compound, space group, system, theory, remark, result
AuGeBi, P3m1, -, WC, -, density of states within about 0.2 eV of the Fermi level 0.458 states/eV per atom; mean Fermi velocity 10.92 10⁵ m/s
SnPb2CGe2, I-4m2, +1.8% shear strain between [001] and [110], OFR2, -, density of states within about 0.2 eV of the Fermi level 0.260 states/eV per atom; energy relative to the unstrained cell 1.285 meV/atom; shear stress 0.606 GPa
AgHg2AlO4, I-42m, -, r²SCAN+rVV10, -, density of states within about 0.2 eV of the Fermi level 0.256 states/eV per atom
rhombohedral NaCO3, R-3c, -, DFT (LDA), "doubtful: the average over energy may be far from the value at the Fermi level itself, and can even change the other way", density of states within about 0.2 eV of the Fermi level 0.821 states/eV per atom
tetragonal GaTiSc2, P4/mmm, -, optB86b-vdW, -, density of states within about 0.2 eV of the Fermi level 0.974 states/eV per atom; mean Fermi velocity 2.829 10⁵ m/s
rhombohedral CuIr3, R-3m, on the lattice of Ir3Pt, DFT-r2SCAN, -, density of states within about 0.2 eV of the Fermi level 0.843 states/eV per atom; mean Fermi velocity 5.360 10⁵ m/s
RhIr2, P-3m1, -, r²SCAN+rVV10, -, density of states within about 0.2 eV of the Fermi level 0.938 states/eV per atom; mean Fermi velocity 6.557 10⁵ m/s
hexagonal AlNiTa, P-6m2, -, DFT (LDA), -, density of states within about 0.2 eV of the Fermi level 0.770 states/eV per atom; mean Fermi velocity 2.322 10⁵ m/s
tetragonal ordered TiPdNiIn0.5Al0.5, P-4m2, on the lattice of Ti2Pd2Au2InAl, optB88-vdW, -, density of states within about 0.2 eV of the Fermi level 0.916 states/eV per atom
D022 VPd3, I4/mmm, +1% biaxial strain in the (001) plane, optB88-vdW, -, density of states within about 0.2 eV of the Fermi level 0.863 states/eV per atom; mean Fermi velocity 2.849 10⁵ m/s; spin polarisation near the Fermi level 36.42 %; largest spin moment on one atom 0.634 μB
orthorhombic AgHg3, Cmmm, -, DFT-r2SCAN, -, density of states within about 0.2 eV of the Fermi level 0.275 states/eV per atom; mean Fermi velocity 11.13 10⁵ m/s
HfZrSe2Te2, Cm, -3% biaxial strain in the (100) plane, HSE06+D3(BJ), -, "density of states within about 0.2 eV of the Fermi level 0.160 states/eV per atom; energy relative to the unstrained cell 15.51 meV/atom; mean in-plane stress, positive in tension -3.431 GPa"
Zr2OS, P63/mmc, -, DFT (LDA), -, density of states within about 0.2 eV of the Fermi level 0.354 states/eV per atom
orthorhombic WTi, Cmmm, -, DFT-PBEsol, -, "density of states within about 0.2 eV of the Fermi level 1.355 states/eV per atom; mean Fermi velocity 4.157 10⁵ m/s; Drude plasma energy (mean over directions) 7.034 eV; resistivity times mean free path, ρλ (mean over directions) 4.998 10⁻¹⁶ Ω m²"
rhombohedral AlNi2Co, R-3m, -, DFT-r2SCAN, -, density of states within about 0.2 eV of the Fermi level 0.825 states/eV per atom; mean Fermi velocity 3.225 10⁵ m/s; spin polarisation near the Fermi level -59.61 %; largest spin moment on one atom 2.007 μB
cubic AgTeF6, Fm-3m, -, DFT-HSE06, -, density of states within about 0.2 eV of the Fermi level 0.203 states/eV per atom